Calculated properties

transition-state theory on r²SCAN+rVV10 run on amorphous Al2O3 surface bearing 7.2 OH groups per nm², reaction O-H* + HfCl4 → O-HfCl3* + HCl at a full inhibitor layer of (dimethylamino)trimethylsilane (bound by SiMe3(NMe2) + H* → SiC3H9* + C2H7N; 2.7 per nm²), less one molecule per cell,, surface cell area 1.11 nm², p = 10 Pa (remark: not checked against measurements; one patch of a glass that a learned potential made; the slab has a lower form; with estimated vibrations) finished: lg(r_net / s⁻¹) per site, competing pathways excluded, T = 150 °C = 2.7, lg(r_net / s⁻¹) per site, competing pathways excluded, T = 250 °C = 4.0, lg(r_net / s⁻¹) per site, competing pathways excluded, T = 350 °C = 4.1
transition-state theory on optB88-vdW//r²SCAN+rVV10 run on bare Ru(0001) surface, reaction [C4H9S]* + Hf(NO3)4 → NO3* + [C4H9S]Hf(NO3)3 at a full inhibitor layer of butanethiol (bound by BuSH → C4H9S* + ½ H2; 5.7 per nm²), surface cell area 1.57 nm², p = 10 Pa (remark: not checked against measurements; from a constrained structure, not a true saddle; the adsorbed precursor is ionized, so this holds only at about one per cell; the final products' energy is unknown; with estimated vibrations) finished: lg(r_net / s⁻¹) per site, competing pathways excluded, T = 150 °C = -38.9, lg(r_net / s⁻¹) per site, competing pathways excluded, T = 250 °C = -31.9, lg(r_net / s⁻¹) per site, competing pathways excluded, T = 350 °C = -27.0